DFT results

formula & symmetry & system & theory & result \\
\hline
ordered W0.5Mo0.5O3 & P21 & copper interstitial (Cu_i) & r2SCAN & excess volume of the cell with one added Cu atom over the pristine cell -10.5 Å^3; net cell magnetic moment change ΔM for one added Cu atom 0.00 Bohr magnetons \\
Li6Zn3Ga2WS12 & P222 & interstitial Cu & r2SCAN & excess volume of the cell with one added Cu atom over the pristine cell 0.9 Å^3; net cell magnetic moment change ΔM for one added Cu atom 1 Bohr magnetons \\
Zn3In36CrN40 & Pm & copper interstitial (Cu_i) & r2SCAN & excess volume of the cell with one added Cu atom over the pristine cell 16.7 Å^3; net cell magnetic moment change ΔM for one added Cu atom 0.87 Bohr magnetons \\
Li3In17N18 & Pm & copper interstitial (Cu_i) & r2SCAN & excess volume of the cell with one added Cu atom over the pristine cell 14.1 Å^3 \\
In4Se5S & I-4m2 & interstitial Cu & r²SCAN+rVV10 & excess volume of the cell with one added Cu atom over the pristine cell 2.0 Å^3; net cell magnetic moment change ΔM for one added Cu atom 0.00 Bohr magnetons \\
Mg2Sn3Se7S & P213 & copper interstitial (Cu_i) & r²SCAN+rVV10 & excess volume of the cell with one added Cu atom over the pristine cell 7.0 Å^3; net cell magnetic moment change ΔM for one added Cu atom 0.00 Bohr magnetons \\
Hg2TiTe4 & I-4 & copper interstitial (Cu_i) & r²SCAN+rVV10 & excess volume of the cell with one added Cu atom over the pristine cell 13.7 Å^3; net cell magnetic moment change ΔM for one added Cu atom 0.00 Bohr magnetons \\